Calculated properties

Calculations on the Ru_{Os} defect in tetragonal Os2 Si2 Th1 in I4/mmm (substituted fraction x = 1/10) with DFT-PBEsol yield an electronic DOS in a window of about ±0.4 eV centered on the Fermi energy of 0.492 states/eV per atom.